DFT results

We ran HISS on SrNiO3(001) surface (space group Pnma) (5.3 Å thick) (remark: doubtful: this k-mesh is coarse for a metal) and found that its ionization potential is 7.07 eV.

We ran rev-vdW-DF2 on a two-dimensional crystal of Sc2Se3 (space group P-3m1) (layer count 1) and found that its ionization potential is 6.40 eV.

When the (100) surface of SrInP (space group Pnma) (3.7 Å film) is calculated with SCAN+rVV10, the ionization potential is 3.76 eV.

When GaAl2As2Sb(010) surface (space group Imm2) (12.4 Å thick) is calculated with r2SCAN, the ionization potential is 4.93 eV.

We ran MS2 on a two-dimensional crystal of PtS2 (space group P6_3mc) (4-layer slab) (remark: doubtful) and found that its ionization potential is 6.10 eV.

We ran PBEsol on CsNa2CuS2(100) surface (space group I4/mmm) (4.9 Å thick) and found that its ionization potential is 3.32 eV.

We ran LDA on SnSi4C2Ge3(100) surface (space group Imm2) (7.0 Å thick) and found that its ionization potential is 4.91 eV.

We ran r2SCAN+rVV10 on a neutral W antisite on the Mo site (site 1 of 2) in a sheet of W3Mo2S10 (supercell of 30 atoms) and found that its ionization potential is 6.03 eV.

When Sn2Ge3SeTe4(11-20) surface (space group R3m) (6.4 Å thick) is calculated with rev-vdW-DF2, the ionization potential is 4.99 eV.

When IrF3(11-20) surface (space group R-3c) (4.9 Å thick) is calculated with PBEsol, the ionization potential is 6.54 eV.

When GaAlN2(010) surface (space group Pna2_1) (9.4 Å thick) is calculated with r2SCAN, the ionization potential is 6.03 eV.

When Li2CaBr4(010) surface (space group C2/m) (8.5 Å thick) is calculated with r2SCAN, the ionization potential is 6.94 eV.

When a two-dimensional crystal of InAlS2Se (space group Cmc2_1) (layer count 1) is calculated with HSE12, the ionization potential is 7.57 eV.

When Sr2YSbO6(11-20) surface (space group R-3) (11.7 Å thick) is calculated with r2SCAN+D3(BJ)-ATM, the ionization potential is 5.93 eV.

We ran HSE06+D3(BJ) on a two-dimensional crystal of USeO5 (space group P2_1/m) (layer count 1) and found that its ionization potential is 8.35 eV.

We ran HISS on the (11-20) surface of CsYMnBr6 (space group P312) (3.5 Å film) and found that its ionization potential is 7.31 eV.

We ran HSE06@PBE on a sheet of Sn3S4Se2 (space group C2/m) (1 layer) and found that its ionization potential is 6.70 eV.

We ran PBEsol on Cs2SeCl6(110) surface (space group Fm-3m) (7.3 Å thick) and found that its ionization potential is 6.78 eV.

When Ga3Al2SbN3As3(10-10) surface (space group P31m) (15.4 Å thick) is calculated with PBEsol, the ionization potential is 4.74 eV.

When a Sb substitutional on Nb in a sheet of NbOBr2 (sublattice concentration 1/8) is calculated with LDA, the ionization potential is 5.39 eV.

When SrAg2S2(0001) surface (space group P-3m1) (13.8 Å thick) is calculated with PBEsol, the ionization potential is 4.62 eV.

When MgZnO2(100) surface (space group P-4m2) (4.9 Å thick) is calculated with HISS, the ionization potential is 7.05 eV.

When a (10-10)-oriented film of NaSrBi (about 7 Å thick, orientation given in the ordered crystal's axes, with barium in place of the outermost strontium) is calculated with EV93, the ionization potential is 2.47 eV.

We ran HISS on HfSi2C3(100) surface (space group Imm2) (6.4 Å thick) and found that its ionization potential is 4.98 eV.